{"formula": "ScInTe2", "sg": "R3m", "case": "Sb at the Te position (site 1 of 2), 1 out of 14", "xc": "r²SCAN+SOC", "mean density of states in a window of roughly ±0.4 eV centred on EF [states/eV per atom]": 0.124}